{"compound": "zinc blende AlN with Ca on 16.7% of the cation sites and Si on 16.7% of the cation sites", "system": "stress-free, one quasi-random Al32Ca8Si8N48 cell", "method": "r²SCAN+rVV10", "effective coordination number of Al": 3.8, "mean bond length of Al [Å]": 1.897, "effective coordination number of Si": 3.9, "mean bond length of Si [Å]": 1.779, "effective coordination number of Ca": 4.0, "mean bond length of Ca [Å]": 2.234}
{"compound": "antipolar Pbca-Hf0.5Zr0.5O2 with 6.25% of the host cations replaced by aluminum and 1.56% of the oxygen sites left vacant to compensate", "system": "clamped to the polar phase's (111) plane at +2% biaxial strain, in its own lowest orientation, one quasi-random Hf15Zr15Al2O63 cell", "method": "r²SCAN+rVV10", "effective coordination number of Al": 4.8, "mean bond length of Al [Å]": 1.905, "effective coordination number of Hf": 6.8, "mean bond length of Hf [Å]": 2.142, "effective coordination number of Zr": 6.6, "mean bond length of Zr [Å]": 2.152}
{"compound": "wurtzite Al0.67Sc0.33N with Ca on 4.17% of the cation sites and O on 4.17% of the anion sites", "system": "stress-free, one quasi-random Al30Sc16Ca2N46O2 cell", "method": "r²SCAN+rVV10", "effective coordination number of Al": 4.0, "mean bond length of Al [Å]": 1.908, "effective coordination number of Sc": 4.0, "mean bond length of Sc [Å]": 2.079, "effective coordination number of Ca": 4.1, "mean bond length of Ca [Å]": 2.258}
{"compound": "Be-Hf co-doped wurtzite AlN with 12.5% Be and 12.5% Hf on the cation sites", "system": "stress-free, one quasi-random Al36Be6Hf6N48 cell", "method": "r²SCAN+rVV10", "effective coordination number of Al": 4.0, "mean bond length of Al [Å]": 1.892, "effective coordination number of Hf": 4.0, "mean bond length of Hf [Å]": 2.035, "effective coordination number of Be": 3.8, "mean bond length of Be [Å]": 1.825}
{"compound": "layered hexagonal AlN alloyed with Sc (8.33% of the cation sublattice), flat layers imposed", "system": "clamped to the wurtzite phase's (0001) plane at -3% biaxial strain, one quasi-random Al44Sc4N48 cell", "method": "r²SCAN+rVV10", "effective coordination number of Al": 3.1, "mean bond length of Al [Å]": 1.753, "effective coordination number of Sc": 3.9, "mean bond length of Sc [Å]": 1.960, "effective coordination number of N": 3.1, "mean bond length of N [Å]": 1.761}
{"compound": "rock salt AlN with Be on 12.5% of the cation sites and compensating vacancies on 4.17% of the N sites", "system": "stress-free, one quasi-random Al42Be6N46 cell", "method": "r²SCAN+rVV10", "effective coordination number of Al": 5.7, "mean bond length of Al [Å]": 2.001, "effective coordination number of Be": 3.7, "mean bond length of Be [Å]": 1.816, "effective coordination number of N": 5.6, "mean bond length of N [Å]": 1.980}
{"compound": "Al-doped orthorhombic Pbcn HfO2 with 6.25% of cation sites doped and charge-compensating O vacancies on 1.56% of O sites", "system": "clamped to the polar phase's (111) plane at +2% biaxial strain, in its own lowest orientation, one quasi-random Hf30Al2O63 cell", "method": "r²SCAN+rVV10", "effective coordination number of Al": 5.4, "mean bond length of Al [Å]": 1.908, "effective coordination number of Hf": 5.8, "mean bond length of Hf [Å]": 2.086, "effective coordination number of O": 2.9, "mean bond length of O [Å]": 2.073}
{"compound": "h-BN-like Al0.75Sc0.25N with 6.25% Zr and 2.08% compensating vacancies on the cation sublattice, constrained to be planar", "system": "stress-free, one quasi-random Al32Sc12Zr3N48 cell", "method": "r²SCAN+rVV10", "effective coordination number of Al": 4.4, "mean bond length of Al [Å]": 1.965, "effective coordination number of Sc": 4.8, "mean bond length of Sc [Å]": 2.109, "effective coordination number of Zr": 4.8, "mean bond length of Zr [Å]": 2.101}
{"compound": "NaCl-type Al0.67Sc0.33N with Lu substituting 12.5% of the cations", "system": "stress-free, one quasi-random Al26Sc16Lu6N48 cell", "method": "r²SCAN+rVV10", "effective coordination number of Al": 5.7, "mean bond length of Al [Å]": 2.092, "effective coordination number of Sc": 5.8, "mean bond length of Sc [Å]": 2.187, "effective coordination number of Lu": 5.8, "mean bond length of Lu [Å]": 2.234}
{"compound": "hexagonal Al0.75Sc0.25N (layered, basal planes fixed flat) with site occupancies of 8.33% Hf (cation) and 8.33% C (anion)", "system": "stress-free, one quasi-random Al32Sc12Hf4C4N44 cell", "method": "r²SCAN+rVV10", "effective coordination number of Al": 4.4, "mean bond length of Al [Å]": 1.980, "effective coordination number of Hf": 4.8, "mean bond length of Hf [Å]": 2.105, "effective coordination number of Sc": 4.8, "mean bond length of Sc [Å]": 2.120}
{"compound": "layered hexagonal AlN alloyed with In (8.33% of the cation sublattice), flat layers imposed", "system": "clamped to the wurtzite phase's (0001) plane at +2% biaxial strain, one quasi-random Al44In4N48 cell", "method": "r²SCAN+rVV10", "effective coordination number of Al": 3.8, "mean bond length of Al [Å]": 1.869, "effective coordination number of In": 4.3, "mean bond length of In [Å]": 2.087, "effective coordination number of N": 3.7, "mean bond length of N [Å]": 1.878}
{"compound": "wurtzite Al0.67Sc0.33N doped with 12.5% Y on the cation sites", "system": "stress-free, one quasi-random Al26Sc16Y6N48 cell", "method": "r²SCAN+rVV10", "effective coordination number of Al": 3.9, "mean bond length of Al [Å]": 1.916, "effective coordination number of Sc": 4.0, "mean bond length of Sc [Å]": 2.098, "effective coordination number of Y": 4.2, "mean bond length of Y [Å]": 2.232}
{"compound": "Zn-Ti co-doped wurtzite AlN with 16.7% Zn and 16.7% Ti on the cation sites", "system": "(0001) film at -3% biaxial strain, one quasi-random Al32Zn8Ti8N48 cell", "method": "r²SCAN+rVV10", "effective coordination number of Al": 3.9, "mean bond length of Al [Å]": 1.866, "effective coordination number of Zn": 3.9, "mean bond length of Zn [Å]": 1.993, "effective coordination number of Ti": 3.9, "mean bond length of Ti [Å]": 1.899}
{"compound": "cubic zinc-blende AlN with 12.5% of the cations substituted by Mg and 12.5% by Sn", "system": "stress-free, one quasi-random Al36Mg6Sn6N48 cell", "method": "r²SCAN+rVV10", "effective coordination number of Al": 4.0, "mean bond length of Al [Å]": 1.899, "effective coordination number of Sn": 4.0, "mean bond length of Sn [Å]": 2.049, "effective coordination number of Mg": 4.0, "mean bond length of Mg [Å]": 2.047}
{"compound": "rock salt Al0.67Sc0.33N with Lu on 16.7% of the cation sites", "system": "stress-free, one quasi-random Al24Sc16Lu8N48 cell", "method": "r²SCAN+rVV10", "effective coordination number of Al": 5.7, "mean bond length of Al [Å]": 2.096, "effective coordination number of Sc": 5.8, "mean bond length of Sc [Å]": 2.197, "effective coordination number of Lu": 5.9, "mean bond length of Lu [Å]": 2.251}
{"compound": "Sr-Ti co-doped wurtzite AlN with 8.33% Sr and 8.33% Ti on the cation sites", "system": "stress-free, one quasi-random Al40Sr4Ti4N48 cell", "method": "r²SCAN+rVV10", "effective coordination number of Al": 3.9, "mean bond length of Al [Å]": 1.900, "effective coordination number of Sr": 4.1, "mean bond length of Sr [Å]": 2.364, "effective coordination number of Ti": 4.0, "mean bond length of Ti [Å]": 1.945}
{"compound": "polar orthorhombic (Pca21) ZrO2 with Al on 6.25% of the cation sites and Ta on 6.25% of the cation sites", "system": "(001) film at -2% biaxial strain, one quasi-random Zr28Al2Ta2O64 cell", "method": "r²SCAN+rVV10", "effective coordination number of Al": 5.3, "mean bond length of Al [Å]": 1.921, "effective coordination number of Zr": 6.7, "mean bond length of Zr [Å]": 2.127, "effective coordination number of Ta": 6.6, "mean bond length of Ta [Å]": 2.030}
{"compound": "perovskite phase of LaAlO3", "system": "(111) film at -2% biaxial strain, space group C2/m", "method": "r²SCAN+rVV10", "remark": "not checked against measurements; its symmetry isn't settled", "effective coordination number of Al": 6, "largest displacement of Al from its ideal site [Å]": 0.00, "largest displacement of O from its ideal site [Å]": 0.16}
{"compound": "layered hexagonal (held flat) AlN with Zn on 8.33% of the cation sites and Ti on 8.33% of the cation sites", "system": "stress-free, one quasi-random Al40Zn4Ti4N48 cell", "method": "r²SCAN+rVV10", "effective coordination number of Al": 4.6, "mean bond length of Al [Å]": 1.946, "effective coordination number of Zn": 4.7, "mean bond length of Zn [Å]": 2.061, "effective coordination number of Ti": 4.7, "mean bond length of Ti [Å]": 1.974}
{"compound": "(Mg, Ta) co-doped layered hexagonal AlN with 25% Mg and 12.5% Ta on the cation sites, layers held flat", "system": "clamped to the wurtzite phase's (0001) plane at +3% biaxial strain, one quasi-random Al30Mg12Ta6N48 cell", "method": "r²SCAN+rVV10", "effective coordination number of Al": 4.2, "mean bond length of Al [Å]": 1.918, "effective coordination number of Ta": 4.5, "mean bond length of Ta [Å]": 1.984, "effective coordination number of Mg": 4.5, "mean bond length of Mg [Å]": 2.044}
{"compound": "wurtzite AlN with Gd on 33.3% of the cation sites", "system": "(0001) film at +1% biaxial strain, one quasi-random Al32Gd16N48 cell", "method": "r²SCAN+rVV10", "effective coordination number of Al": 3.9, "mean bond length of Al [Å]": 1.931, "effective coordination number of Gd": 4.1, "mean bond length of Gd [Å]": 2.268, "effective coordination number of N": 3.3, "mean bond length of N [Å]": 1.975}
{"compound": "layered hexagonal AlN alloyed with Gd (16.7% of the cation sublattice), flat layers imposed", "system": "clamped to the wurtzite phase's (0001) plane at 0% biaxial strain, one quasi-random Al40Gd8N48 cell", "method": "r²SCAN+rVV10", "effective coordination number of Al": 3.4, "mean bond length of Al [Å]": 1.836, "effective coordination number of Gd": 4.3, "mean bond length of Gd [Å]": 2.202, "effective coordination number of N": 3.0, "mean bond length of N [Å]": 1.847}
{"compound": "Zn-Sn co-doped wurtzite AlN with 12.5% Zn and 12.5% Sn on the cation sites", "system": "stress-free, one quasi-random Al36Zn6Sn6N48 cell", "method": "r²SCAN+rVV10", "effective coordination number of Al": 3.9, "mean bond length of Al [Å]": 1.895, "effective coordination number of Sn": 4.0, "mean bond length of Sn [Å]": 2.045, "effective coordination number of Zn": 3.9, "mean bond length of Zn [Å]": 2.029}
{"compound": "wurtzite AlN doped with 27.1% Sc on the cation sites", "system": "(0001) film at 0% biaxial strain, one quasi-random Al35Sc13N48 cell", "method": "r²SCAN+rVV10", "effective coordination number of Al": 4.0, "mean bond length of Al [Å]": 1.903, "effective coordination number of Sc": 4.0, "mean bond length of Sc [Å]": 2.071, "effective coordination number of N": 3.8, "mean bond length of N [Å]": 1.933}